Computed values

| Crystal | Case | Method | Remark | Result |
|---|---|---|---|---|
| monoclinic ZrO2 | Ta–Al defect pair (Ta_Zr–Al_Zr), charge +1, spin 1/2, about C1 symmetry, nucleus: O with 3 Zr at 2.04 to 2.19 Å, 2.78 Å from the atom with the most spin | r²SCAN on HSE06 geometries | a lower, rearranged state exists; in a test radical the isotropic part was over 25% off the all-electron value | isotropic ¹⁷O hyperfine coupling a -10.7 MHz; axial ¹⁷O hyperfine coupling b (A∥ = a + 2b) -8.96 MHz |
| baddeleyite-type HfO2 | Pd substituting for Hf (Pd_Hf), charge -1, spin 1/2, about C1 symmetry, nucleus: O with 2 Hf at 1.99 to 2.06 Å and 1 Pd at 2.22 Å, 2.22 Å from the atom with the most spin | PBEsol on HSE06 geometries | - | isotropic ¹⁷O hyperfine coupling a -86.1 MHz; axial ¹⁷O hyperfine coupling b (A∥ = a + 2b) -21.5 MHz; quadrupole coupling eQVzz/h of ¹⁷O -3.23 MHz; net spin on the atom (in its Voronoi cell) 0.144 electrons |